GaMe3 adsorbed on bare Pd(111), coverage 0.95 per nm², reacted: split into GaCH3 (on Pd) and 2 × CH3 (on Pd), 2 Ga-C bonds opened; vdW-DF2; shortest interfacial Ga-Pd bond, adsorbate Ga to substrate Pd 2.48 Å